crystal, system, theory, remark, core-level N 1s binding-energy shift (relative to N bonded to 2 C and Hf in gaseous Hf(NEtMe)4) [eV]
amorphous SiO2 with a surface OH density of 4.1 nm⁻², "N atom (in C3H8HfN; bonded to 2 C and Hf) of the adsorbed product of the step O-H* + (O)2Hf(NEtMe)2* → (O)3Hf(NEtMe)* + HNEtMe (earlier: Hf(NEtMe)4 binds at O-H and loses NEtMe as HNEtMe, then the grafted group loses NEtMe as HNEtMe to another O-H), coverage 0.69 per nm²", PBEsol ΔSCF on r²SCAN+rVV10 geometries, "not checked against measurements; one small patch, and a learned potential made the glass; the surface is metastable, as it has a lower form; the product may have lower forms", 0.89